Compound; System; Theory; Remark; Gain of s electrons in the atom's sphere (relative to the same atom without the defect)
amorphous InGaZnO₄ with a low mass density of 5.53 g cm⁻³; "In atom (with a share of the trapped electrons; neighbours O at 2.18, 2.23, 2.28 and 2.38 Å; nearest metal Zn at 2.57 Å; 1.72 Å from the defect) at an O vacancy holding one H (charge -1; as H on metal; the missing O was bonded to 3 In and 1 Zn; nearest metals In at 1.7 Å, Zn at 2.0 Å, In at 2.5 Å, In at 2.7 Å and In at 2.8 Å)"; r2SCAN; "a learned potential made the glass; it may ionize in a larger cell; metals trap two of the electrons, and in HSE06 such forms are almost never as stable as charge +1"; 0.18
amorphous In-Ga-Zn oxide (In:Ga:Zn = 2:1:2); "Ga atom (with a share of the trapped electrons; neighbours O at 1.88, 1.90 and 1.92 Å; nearest metal In at 2.59 Å; 2.57 Å from the defect) at an O vacancy holding one H (charge -1; as H on metal; the missing O was bonded to 2 Ga and 1 Zn; nearest metals Zn at 1.7 Å, Ga at 1.8 Å, Ga at 2.6 Å, Zn at 2.9 Å and In at 3.2 Å)"; r2SCAN; "a learned potential made the glass; it may ionize in a larger cell; metals trap two of the electrons, and in HSE06 such forms are almost never as stable as charge +1; includes a lasting rearrangement of the glass"; 0.10
amorphous In₂O₃; "In atom (with a share of the trapped electrons; neighbours O at 2.24, 2.24, 2.26, 2.32 and 2.41 Å; nearest metal In at 3.04 Å; 1.75 Å from the defect) at an O vacancy (charge 0; the missing O was bonded to 3 In; nearest metals In at 1.5 Å, In at 1.8 Å, In at 3.0 Å, In at 3.6 Å and In at 3.7 Å)"; r2SCAN; a learned potential made the glass; 0.08
amorphous InGaO_x (In/Ga = 3/1); "Ga atom (with a share of the trapped electrons; neighbours O at 1.88, 1.90 and 1.93 Å; nearest metal In at 2.69 Å; 1.7 Å from the defect) at an O vacancy holding one H (charge -1; as H on metal; the missing O was bonded to 1 In and 2 Ga; nearest metals Ga at 1.7 Å, Ga at 1.9 Å, In at 2.0 Å, In at 3.2 Å and Ga at 3.2 Å)"; r2SCAN; "a learned potential made the glass; it may ionize in a larger cell; metals trap two of the electrons, and in HSE06 such forms are almost never as stable as charge +1"; 0.13
amorphous In-Ga-Zn oxide (In:Ga:Zn = 4:1:1); "In atom (with a share of the trapped electrons; neighbours O at 2.07, 2.11 and 2.16 Å; nearest metal In at 2.69 Å; 4.13 Å from the defect) at interstitial H (charge -1; as a hydroxyl; nearest metals In at 2.4 Å, In at 2.4 Å, In at 2.5 Å, In at 2.9 Å and Ga at 3.0 Å)"; r2SCAN; "a learned potential made the glass; metals trap two of the electrons, and in HSE06 such forms are almost never as stable as charge +1; includes a lasting rearrangement of the glass"; 0.10
amorphous mixed oxide of indium, gallium and zinc in the atomic proportions 3:1:2; "In atom (with a share of the trapped electrons; neighbours O at 2.23, 2.25, 2.28 and 2.30 Å; nearest metal Zn at 3.10 Å; 1.66 Å from the defect) at an O vacancy holding one H (charge -1; as H on metal; the missing O was bonded to 3 In and 1 Zn; nearest metals In at 1.7 Å, In at 2.1 Å, In at 2.5 Å, In at 2.7 Å and Zn at 3.7 Å)"; r2SCAN; "a learned potential made the glass; it may ionize in a larger cell; metals trap two of the electrons, and in HSE06 such forms are almost never as stable as charge +1"; 0.15
amorphous In-Zn oxide (In:Zn = 1:5); "Zn atom (with a share of the trapped electrons; neighbours O at 1.98, 1.99 and 2.00 Å; nearest metal In at 2.60 Å; 2.25 Å from the defect) at interstitial H (charge -1; as a hydroxyl; nearest metals Zn at 2.3 Å, Zn at 2.3 Å, Zn at 2.6 Å, Zn at 2.7 Å and Zn at 2.9 Å)"; r2SCAN; "a learned potential made the glass; it may ionize in a larger cell; metals trap two of the electrons, and in HSE06 such forms are almost never as stable as charge +1"; 0.05
amorphous In-Ga oxide (In:Ga = 2:1); "In atom (with a share of the trapped electrons; neighbours O at 2.08, 2.13, 2.19, 2.29 and 2.42 Å; nearest metal In at 3.03 Å; 2.13 Å from the defect) at an O vacancy (charge 0; the missing O was bonded to 4 In; nearest metals In at 1.9 Å, In at 2.1 Å, In at 2.2 Å, In at 2.6 Å and In at 3.6 Å)"; r2SCAN; "a learned potential made the glass; it may ionize in a larger cell"; 0.06
amorphous In-Ga oxide (In:Ga = 1:1); "In atom (with a share of the trapped electrons; neighbours O at 2.14, 2.20, 2.31, 2.52 and 2.54 Å; nearest metal In at 3.04 Å; 2.67 Å from the defect) at interstitial H (charge -1; as a hydroxyl; nearest metals In at 2.4 Å, Ga at 2.5 Å, In at 2.5 Å, In at 2.7 Å and Ga at 3.0 Å)"; r2SCAN; "a learned potential made the glass; metals trap two of the electrons, and in HSE06 such forms are almost never as stable as charge +1; includes a lasting rearrangement of the glass"; 0.09
amorphous mixed oxide of indium, gallium and zinc in the atomic proportions 1:3:2; "In atom (with a share of the trapped electrons; neighbours O at 2.08, 2.15, 2.24 and 2.64 Å; nearest metal Ga at 2.57 Å; 3.81 Å from the defect) at interstitial H (charge -1; as a hydroxyl; nearest metals Zn at 2.4 Å, Zn at 2.5 Å, Zn at 2.8 Å, In at 2.9 Å and Ga at 2.9 Å)"; r2SCAN; "a learned potential made the glass; metals trap two of the electrons, and in HSE06 such forms are almost never as stable as charge +1"; 0.18
amorphous Ga2O3; "Ga atom (with a share of the trapped electrons; neighbours O at 1.90, 1.94, 2.07 and 2.34 Å; nearest metal Ga at 2.46 Å; 1.66 Å from the defect) at an O vacancy (charge 0; the missing O was bonded to 3 Ga; nearest metals Ga at 1.1 Å, Ga at 1.7 Å, Ga at 2.6 Å, Ga at 3.1 Å and Ga at 3.5 Å)"; r2SCAN; a learned potential made the glass; 0.12
amorphous mixed oxide of indium, gallium and zinc in the atomic proportions 10:1:1; "In atom (with a share of the trapped electrons; neighbours O at 2.07, 2.11 and 2.13 Å; nearest metal In at 3.17 Å; 3.86 Å from the defect) at an O vacancy holding one H (charge -1; as H on metal; the missing O was bonded to 3 In; nearest metals In at 2.1 Å, In at 2.1 Å, In at 3.1 Å, In at 3.6 Å and Ga at 3.7 Å)"; r2SCAN; "a learned potential made the glass; it may ionize in a larger cell; metals trap two of the electrons, and in HSE06 such forms are almost never as stable as charge +1; includes a lasting rearrangement of the glass"; 0.14
amorphous mixed oxide of indium, gallium and zinc in the atomic proportions 1:4:1; "In atom (with a share of the trapped electrons; neighbours O at 2.18, 2.19, 2.23 and 2.34 Å; nearest metal Ga at 2.60 Å; 2.74 Å from the defect) at interstitial H (charge -1; as a hydroxyl; nearest metals Ga at 2.4 Å, Ga at 2.4 Å, Ga at 2.5 Å, In at 2.7 Å and In at 2.9 Å)"; r2SCAN; "a learned potential made the glass; metals trap two of the electrons, and in HSE06 such forms are almost never as stable as charge +1; includes a lasting rearrangement of the glass"; 0.14
amorphous In-Ga-Zn oxide (In:Ga:Zn = 4:2:3); "Zn atom (with a share of the trapped electrons; neighbours O at 1.91, 1.91 and 2.11 Å; nearest metal In at 2.70 Å; 3.77 Å from the defect) at interstitial H (charge -1; as a hydroxyl; nearest metals In at 2.4 Å, In at 2.5 Å, Ga at 2.9 Å, Ga at 2.9 Å and In at 3.1 Å)"; r2SCAN; "a learned potential made the glass; it may ionize in a larger cell; metals trap two of the electrons, and in HSE06 such forms are almost never as stable as charge +1; includes a lasting rearrangement of the glass"; 0.06
amorphous mixed oxide of indium, gallium and zinc in the atomic proportions 5:1:6; "In atom (with a share of the trapped electrons; neighbours O at 2.10, 2.11, 2.23 and 2.25 Å; nearest metal In at 2.88 Å; 2.35 Å from the defect) at an O vacancy holding one H (charge -1; as H on metal; the missing O was bonded to 3 In; nearest metals In at 1.9 Å, In at 2.2 Å, In at 2.4 Å, In at 2.5 Å and Ga at 3.6 Å)"; r2SCAN; "a learned potential made the glass; it may ionize in a larger cell; metals trap two of the electrons, and in HSE06 such forms are almost never as stable as charge +1; includes a lasting rearrangement of the glass"; 0.07
amorphous In-Zn oxide (In:Zn = 2:1); "In atom (with a share of the trapped electrons; neighbours O at 2.16, 2.17 and 2.20 Å; nearest metal In at 3.33 Å; 1.71 Å from the defect) at an O vacancy (charge 0; the missing O was bonded to 3 In; nearest metals In at 1.7 Å, In at 1.8 Å, In at 2.8 Å, In at 3.3 Å and In at 3.7 Å)"; r2SCAN; a learned potential made the glass; 0.10
amorphous mixed oxide of indium, gallium and zinc in the atomic proportions 1:1:4; "In atom (with a share of the trapped electrons; neighbours O at 2.08, 2.12 and 2.15 Å; nearest metal In at 2.77 Å; 4.23 Å from the defect) at interstitial H (charge -1; as a hydroxyl; nearest metals Ga at 2.5 Å, Zn at 2.7 Å, In at 2.8 Å, Ga at 3.4 Å and Zn at 3.6 Å)"; r2SCAN; "a learned potential made the glass; metals trap two of the electrons, and in HSE06 such forms are almost never as stable as charge +1; includes a lasting rearrangement of the glass"; 0.13
amorphous InZnO_x (In/Zn = 1/3); "Zn atom (with a share of the trapped electrons; neighbours O at 1.97, 1.97 and 2.07 Å; nearest metal Zn at 2.52 Å; 2.16 Å from the defect) at interstitial H (charge -1; as a hydroxyl; nearest metals Zn at 2.2 Å, Zn at 2.4 Å, Zn at 2.4 Å, Zn at 2.4 Å and Zn at 2.4 Å)"; r2SCAN; "a learned potential made the glass; it may ionize in a larger cell; metals trap two of the electrons, and in HSE06 such forms are almost never as stable as charge +1"; 0.08
amorphous Ga-Zn oxide (Ga:Zn = 1:1); "Ga atom (with a share of the trapped electrons; neighbours O at 1.94, 2.01 and 2.02 Å; nearest metal Zn at 2.72 Å; 1.62 Å from the defect) at an O vacancy (charge 0; the missing O was bonded to 1 Ga and 3 Zn; nearest metals Ga at 1.6 Å, Zn at 1.8 Å, Zn at 2.5 Å, Zn at 2.7 Å and Ga at 3.6 Å)"; r2SCAN; a learned potential made the glass; 0.18
amorphous In-Ga-Zn oxide (In:Ga:Zn = 2:1:1); "In atom (with a share of the trapped electrons; neighbours O at 2.18, 2.27, 2.27, 2.30 and 2.37 Å; nearest metal In at 3.07 Å; 2.76 Å from the defect) at interstitial H (charge -1; as a hydroxyl; nearest metals Ga at 2.5 Å, Ga at 2.6 Å, In at 2.8 Å, Ga at 3.1 Å and Ga at 3.1 Å)"; r2SCAN; "a learned potential made the glass; it may ionize in a larger cell; metals trap two of the electrons, and in HSE06 such forms are almost never as stable as charge +1; includes a lasting rearrangement of the glass"; 0.07
amorphous mixed oxide of indium, gallium and zinc in the atomic proportions 1:1:2; "Zn atom (with a share of the trapped electrons; neighbours O at 2.00, 2.18 and 2.19 Å; nearest metal In at 2.56 Å; 1.62 Å from the defect) at an O vacancy holding one H (charge -1; as H on metal; the missing O was bonded to 1 In and 2 Zn; nearest metals Zn at 1.6 Å, Zn at 1.9 Å, In at 2.0 Å, Zn at 3.0 Å and Zn at 3.1 Å)"; r2SCAN; "a learned potential made the glass; it may ionize in a larger cell; metals trap two of the electrons, and in HSE06 such forms are almost never as stable as charge +1"; 0.07
amorphous mixed oxide of indium, gallium and zinc in the atomic proportions 1:3:6; "In atom (with a share of the trapped electrons; neighbours O at 2.12, 2.19, 2.27 and 2.44 Å; nearest metal Zn at 3.04 Å; 2.59 Å from the defect) at interstitial H (charge -1; as a hydroxyl; nearest metals Zn at 2.5 Å, Ga at 2.5 Å, In at 2.6 Å, Zn at 2.6 Å and Zn at 2.9 Å)"; r2SCAN; "a learned potential made the glass; metals trap two of the electrons, and in HSE06 such forms are almost never as stable as charge +1; includes a lasting rearrangement of the glass"; 0.17
amorphous GaZnO_x (Ga/Zn = 1/2); "Zn atom (with a share of the trapped electrons; neighbours O at 1.96 and 2.01 Å; nearest metal Zn at 2.45 Å; 1.54 Å from the defect) at an O vacancy holding one H (charge -1; as H on metal; the missing O was bonded to 1 Ga and 3 Zn; nearest metals Zn at 1.5 Å, Zn at 1.6 Å, Zn at 1.8 Å, Zn at 2.0 Å and Zn at 3.3 Å)"; r2SCAN; "a learned potential made the glass; metals trap two of the electrons, and in HSE06 such forms are almost never as stable as charge +1"; 0.11
amorphous mixed oxide of indium, gallium and zinc in the atomic proportions 2:2:1; "In atom (with a share of the trapped electrons; neighbours O at 2.15, 2.19, 2.20 and 2.20 Å; nearest metal Ga at 2.57 Å; 2.91 Å from the defect) at interstitial H (charge -1; as a hydroxyl; nearest metals Ga at 2.3 Å, In at 2.7 Å, Ga at 2.9 Å, In at 2.9 Å and Ga at 2.9 Å)"; r2SCAN; "a learned potential made the glass; metals trap two of the electrons, and in HSE06 such forms are almost never as stable as charge +1"; 0.13
amorphous GaZnO_x (Ga/Zn = 5/1); "Ga atom (with a share of the trapped electrons; neighbours O at 1.95, 1.97, 1.99 and 2.17 Å; nearest metal Ga at 2.48 Å; 2.61 Å from the defect) at interstitial H (charge -1; as a hydroxyl; nearest metals Ga at 2.3 Å, Zn at 2.4 Å, Ga at 2.5 Å, Ga at 2.6 Å and Ga at 2.7 Å)"; r2SCAN; "a learned potential made the glass; metals trap two of the electrons, and in HSE06 such forms are almost never as stable as charge +1; includes a lasting rearrangement of the glass"; 0.06